Simulation summary

Crystal & Space group & Theory & Cell volume per atom [Å^3/atom] \\
\hline
RbAs2Se4 & P-1, no. 2 & r2SCAN+rVV10 & 27.4 \\
BaCuMnSe3 & P2_1/m, no. 11 & r2SCAN meta-GGA & 24.2 \\
La3Cu3Si & C2/m, no. 12 & r2SCAN meta-GGA & 23.8 \\
MgPd5Si2 & Immm, no. 71 & r2SCAN meta-GGA & 15.7 \\